Calculated properties

near-interface oxygen vacancy in a-HfO$_2$/a-In$_2$O$_3$ (2.0 Å into the amorphous HfO2 from interface 1, at a site bonded to 3 Hf + 1 In) was studied in HISS (remark: one site in one model; shallow levels aren't counted; a lower state of another sort isn't counted; a lower structure may be missing), where its stable charge across the gap of amorphous In2O3 equals 2 e.